Within rev-vdW-DF2, PbFCl-type BiOBr (+1.5% [100] uniaxial strain, lateral dimensions fixed) (remark: without LO-TO splitting) is found to have a highest zone-center phonon of 444 cm⁻¹.